DFT results

crystal & symmetry & case & method & remark & result \\
\hline
Pt2Mo-type VNi2 & Immm & -2.4% biaxial strain in the (001) plane, other dimensions held & MEAM (force field) & doubtful: it relaxed to a cell whose proportions differ from the given one's by over 8%; without LO-TO splitting & highest optical phonon frequency at Γ 406 cm-1 \\
TaP2 & P6/mmm, no. 191 & - & PBEsol & - & average volume per atom 14.3 A^3/atom \\
Ta5NbAs2P4 & P1, no. 1 & - & PBEsol & - & Voigt–Reuss–Hill shear modulus 117.0 GPa; E_Hill 295.3 GPa; max. Γ phonon freq. (computed cell) 411.1 cm-1; energy relative to the composition-weighted average of Nb3AsP2 and Ta3AsP2 in their Fdd2 forms -0.825 meV per atom; Poisson's ratio (Voigt–Reuss–Hill average) 0.262; longitudinal sound velocity vl (polycrystalline) 5.739 km/s \\
HgGaBr4 & P-1, no. 2 & under 1.5 GPa & PET-MAD-S 1.6+D3(BJ) (machine-learned potential) & - & average volume per atom 28.6 A^3/atom \\
RuAgO4 & I-4, no. 82 & - & r2SCAN & doubtful: it relaxed to a cell whose proportions differ from the given one's by over 8%; without LO-TO splitting & highest optical phonon frequency at Γ 820 cm-1 \\
ZrTe2 & R-3m, no. 166 & +2.4% [11-20] uniaxial strain & HSE06+D3(BJ) & without LO-TO splitting & highest optical phonon frequency at Γ 231 cm-1 \\
AgCuZnSiSe4 & I-4 & - & HSE06 & - & calculated energy band gap 1.92 eV \\
HfAlC2 & P4/mmm, no. 123 & - & r2SCAN & - & average volume per atom 11.4 A^3/atom \\
BaSrZn2SiAl & P3m1, no. 156 & - & r2SCAN & - & electron-phonon resistivity at 300 K 60.6 uOhm cm \\
CuGaW2O6 & R3, no. 146 & - & r2SCAN & - & a-axis lattice constant 4.848 Å; unit-cell parameter c 15.38 Å; D_calc 9.500 g/cc; average nearest-neighbor distance 1.962 Å; shortest W–neighbor distance in the first coordination shell 2.036 Å; longest W–X distance (X = first-shell neighbor) 2.088 Å \\
SrCuP & P6_3/mmc, no. 194 & constrained to the BaCuP lattice & HSE06 & doubtful & calculated smallest direct gap 0.626 eV \\
AuAgCl6 & R-3 & - & HSE06 & - & calculated energy band gap 1.58 eV \\
Ni2Cu & P-3m1, no. 164 & - & HISS & doubtful & average volume per atom 11.7 A^3/atom \\
Rh2Ge & P-62m & - & PET-OMAD-S (machine-learned potential) & without LO-TO splitting & highest optical phonon frequency at Γ 293 cm-1 \\
LuRu & Pm-3m & - & HSEsol+SOC & - & calculated energy band gap 0.00 eV \\
Sc3Pd2Zn3 & P-62m, no. 189 & - & PBEsol & - & formation energy from the elements -0.58 eV atom⁻¹ \\